Calculated properties

DFT (r2SCAN) gives Ag2InS4Zn (I-4) a quadrupole coupling size (In) of 7.58 MHz, a highest NQR line (In) of 1.26 MHz, a field gradient Vzz (S) of 4.57 ×10²¹ V/m², a field gradient's asymmetry (S) of 0.24, a quadrupole coupling size (S) of 7.66 MHz and a highest NQR line (S) of 3.87 MHz.
DFT (r2SCAN) gives B2CsCuF8 (R-3) an electron mass (in the ab plane) of 0.71 m_e and an electron mass (along c) of 0.74 m_e.
DFT (r2SCAN) gives Y4InGa12 (Im-3m) an absorption of a small sphere in water (400 to 700 nm) of 10 μm²/μm³ and an absorption of a small sphere in water (700 to 1350 nm) of 3.1 μm²/μm³.
DFT (r2SCAN) predicts that HfNiCuAl (P-3m1) has an electrons per atom (filled shells, Al 3p) of 2.6 and a band centre from the Fermi level (filled shells, Al 3p) of -3.16 eV.
r2SCAN+rVV10 predicts that Br6CaPa (C2/m) has a magnetisation of 0.042 T.
r2SCAN+rVV10 gives Cl12La7P (R-3) a calculated band gap of 0.13 eV.
hybrid DFT (HSE06) predicts that Br6RbRuTl (P312) has a calculated least direct gap of 1.38 eV, a calculated band gap with spin-orbit coupling of 1.15 eV and a calculated least direct gap with spin-orbit coupling of 1.23 eV.
DFT (r2SCAN) predicts that AgAu6Zr (C2/m) has an elastic constant (C46) of 7.3 GPa.
hybrid DFT (HSE06) gives Sc2Rh4GeSi (Amm2) a calculated band gap of 0.00 eV.
DFT (r2SCAN) gives Sc2TiAl3 (P63/mmc) a resistivity times mean free path along worst axis of 30.2 ×10⁻¹⁶ Ω m².
DFT (r2SCAN) predicts that InN2SbZr4 (P-6m2) has an electrons per atom (filled shells, Sb 5s) of 1.5, a band centre from the Fermi level (filled shells, Sb 5s) of -10.14 eV, an electrons per atom (filled shells, Sb 5p) of 3.5, a band centre from the Fermi level (filled shells, Sb 5p) of -3.55 eV, an electrons per atom (filled shells, N 2p) of 4.0 and a band centre from the Fermi level (filled shells, N 2p) of -5.41 eV.
r2SCAN+rVV10 gives AuBrF (Imma) a states at Fermi level with spin-orbit coupling of 0.19 per eV per atom.
DFT (r2SCAN) gives Ti6Pt7Al16 (Fm-3m) a reflectance (450 nm) of 48 %, a reflectance (550 nm) of 55 %, a reflectance (633 nm) of 55 % and a reflectance (650 nm) of 54 %.
DFT (r2SCAN) gives Ca3Pd8Sb (R3m) an absorption of a small sphere in water (400 to 700 nm) of 18 μm²/μm³ and an absorption of a small sphere in water (700 to 1350 nm) of 5.5 μm²/μm³.
DFT (r2SCAN) gives Fe7Co4Ga (P-1) a site moments (Ga) of -0.09 μB.
r2SCAN+rVV10 predicts that LaSe3Y2 (Immm) has an elastic constant (C11) of 130 GPa, an elastic constant (C12) of 22.3 GPa, an elastic constant (C13) of 95.9 GPa, an elastic constant (C22) of 203 GPa, an elastic constant (C23) of 23.1 GPa and an elastic constant (C33) of 132 GPa.
DFT (r2SCAN) predicts that IrMg8Pd2 (Immm) has a states at the Fermi level per eV per atom of its element (Ir 5d) of 0.45 and a states at the Fermi level per eV per atom of its element (Pd 4d) of 0.11.
DFT (r2SCAN) gives Hf2RuSi2 (P4/mbm) a formation energy of -0.92 eV per atom.
DFT (r2SCAN) gives Sc4Pt3Sn (R-3m) a permittivity at 633 nm (ε1) of -2.5 and a permittivity at 633 nm (ε2) of 10.
DFT (r2SCAN) predicts that iron diboride (Pmmn) has a shear modulus of 170 GPa, a Young's modulus of 424 GPa, a Poisson ratio of 0.25, a density of 5.65 g/cm³, a hydrostatic bulk modulus of 275 GPa and a universal anisotropy index of 0.71.
r2SCAN+rVV10 gives Rb3U3GeSe8 (R-3m) a sizes of spin moments (with spin-orbit coupling, U) of 2.10 μB and a net spin moment (with spin-orbit coupling) of 6.67 μB per formula unit.
r2SCAN+U predicts that CuO6Ru2 (P42/mnm) has a resistivity times mean free path along worst axis of 104 ×10⁻¹⁶ Ω m² and a spin polarisation of current of 14 %.
DFT (r2SCAN) predicts that SrFeGe2 (P21/m) has a bulk modulus of 62 GPa.
r2SCAN+U+rVV10 shifted to the HSE06 gap predicts that ferric vanadate (P-1) has a refractive index at long wavelengths of 2.25, an electronic permittivity of 5.05, a refractive index at 589 nm of 2.36, a birefringence at long wavelengths of 0.125, a birefringence at 589 nm of 0.144 and a Abbe number of 15.